DFT results

## CdZn5S3Se3 (space group P3m1), Sb substituting for S (site 2 of 3), 1 in 9
WC results
remark: doubtful: the moment doesn't fit the electron count, so bands are partly filled on this k-mesh
M_tot per cell: 0.556 μB
largest atomic spin magnetic moment: 0.081 μB

## hexagonal niobium(II) sulfide (space group P-6m2, No. 187), tantalum-for-niobium substitution (Ta_Nb), doped with 25% tantalum
DFT (PBEsol) results
average DOS within approximately ±0.4 eV of the Fermi level: 0.579 states/eV per atom